First-principles data

We ran DFT-PBE on ordered InAs0.625Sb0.375 [Cm, No. 8] and found that its mean distance between the indium site and the 4 closest atoms is 2.747 Å.
We ran PBE+D3(BJ) on ordered InSe0.875S0.125 [Cm, No. 8] and found that its mean distance between the indium site and the 4 closest atoms is 2.682 Å.
We ran DFT-PBE on InB5P6 [Cm, No. 8] and found that its mean distance between the indium site and the 4 closest atoms is 2.415 Å.
When In2Cu2SSe3 [C2, No. 5] is calculated with DFT-PBE, the mean distance between the indium site and the 4 closest atoms is 2.618 Å.
When In6P5As [Cm, No. 8] is calculated with DFT (r2SCAN), the mean distance between the indium site and the 4 closest atoms is 2.571 Å.
We ran PBE+D3(BJ) on InTeI [P21/c] and found that its mean distance between the indium site and the 4 closest atoms is 2.895 Å.
We ran DFT-PBE on Al3In2BN6 [Cm, No. 8] and found that its mean distance between the indium site and the 4 closest atoms is 2.123 Å.
When ordered InP0.625As0.375 [Pm, No. 6] is calculated with DFT-PBE, the mean distance between the indium site and the 4 closest atoms is 2.617 Å.
When PbIn2O4 [Cc] is calculated with DFT-PBE, the mean distance between the indium site and the 4 closest atoms is 2.082 Å.
When AlIn2BN4 [Cm, No. 8] is calculated with DFT-PBE, the mean distance between the indium site and the 4 closest atoms is 2.148 Å.
We ran DFT-PBE on indium(III) sulfide [Cc, No. 9] and found that its mean distance between the indium site and the 4 closest atoms is 2.509 Å.
When In4CdZnSe8 [C2, No. 5] is calculated with DFT (r2SCAN), the mean distance between the indium site and the 4 closest atoms is 2.609 Å.
We ran DFT (r2SCAN) on ordered Ga0.2In0.8As [Cm, No. 8] and found that its mean distance between the indium site and the 4 closest atoms is 2.638 Å.
We ran DFT-PBE on Al2InBN4 [Pm, No. 6] and found that its mean distance between the indium site and the 4 closest atoms is 2.105 Å.
We ran DFT-PBEsol on ordered InP0.5As0.5 [Pm, No. 6] and found that its mean distance between the indium site and the 4 closest atoms is 2.591 Å.
We ran DFT-PBEsol on GaIn3N4 [Pm] and found that its mean distance between the indium site and the 4 closest atoms is 2.149 Å.
When Mo4InS8 [F-43m] is calculated with DFT-PBEsol (remark: doubtful), the mean distance between the indium site and the 4 closest atoms is 2.411 Å.
When ordered In0.25Al0.75N [Cm, No. 8] is calculated with DFT (r2SCAN), the mean distance between the indium site and the 4 closest atoms is 2.112 Å.
When ordered In0.75Al0.25P [Cm, No. 8] is calculated with DFT (r2SCAN), the mean distance between the indium site and the 4 closest atoms is 2.546 Å.
When ordered In0.25Al0.75As [Pm, No. 6] is calculated with DFT-PBE, the mean distance between the indium site and the 4 closest atoms is 2.632 Å.
We ran DFT (r2SCAN) on ordered InP0.2As0.8 [Cm, No. 8] and found that its mean distance between the indium site and the 4 closest atoms is 2.627 Å.
When In6N5P [Cm] is calculated with DFT-PBE, the mean distance between the indium site and the 4 closest atoms is 2.257 Å.
When AlIn2N3 [Cm, No. 8] is calculated with DFT-PBEsol, the mean distance between the indium site and the 4 closest atoms is 2.139 Å.
We ran DFT-PBEsol on In6P2As3Sb [Cm, No. 8] and found that its mean distance between the indium site and the 4 closest atoms is 2.638 Å.
When In2B3N5 [C2] is calculated with DFT-PBEsol, the mean distance between the indium site and the 4 closest atoms is 2.219 Å.